Calculated properties

second transition state in the aqueous cleavage of the Si-C bond of Si(OH)3-CH2SiH3 (a cluster model of SiC or SiCO) by OH⁻, no further explicit waters, etchant at 1 mol/L, associative path; at this point: Si-C breaks and H transfer; ωB97M-V/SMD//B3LYP-D4; WBI(Si–C_leaving) 0.15; intrinsic atomic orbital partial charge on the central silicon atom 1.90 e; IAO atomic charge on the departing C atom -1.24 e
the intermediate in the aqueous cleavage of the Si-C bond of Si(OH)3-CH(SiH3)2 (a cluster model of SiC or SiCO) by HF, 3 further explicit waters, etchant at 1 mol/L, associative path; at this point: adduct; ωB97M-V/SMD//B3LYP-D4; WBI(Si–C_leaving) 0.69; intrinsic atomic orbital partial charge on the central silicon atom 1.82 e; IAO atomic charge on the departing C atom -1.30 e; new-bond Si–F Wiberg index 0.44
the second transition state in the aqueous cleavage of the Si-C bond of Si(OH)3-CH2SiH3 (a cluster model of SiC or SiCO) by HF2⁻, no further explicit waters, etchant at 1 mol/L, associative path; at this point: Si-C breaks and H transfer; ωB97M-V/SMD//B3LYP-D4; WBI(Si–C_leaving) 0.18; intrinsic atomic orbital partial charge on the central silicon atom 1.95 e; IAO atomic charge on the departing C atom -1.22 e
the intermediate in the aqueous cleavage of the Si-C bond of Si(OSiH3)(OH)2-CH3 (a cluster model of a low-k organosilicate) by F⁻, 3 further explicit waters, etchant at 1 mol/L, associative path; at this point: adduct; ωB97M-V/SMD//B3LYP-D4; WBI(Si–C_leaving) 0.77; intrinsic atomic orbital partial charge on the central silicon atom 1.80 e; IAO atomic charge on the departing C atom -0.92 e; new-bond Si–F Wiberg index 0.42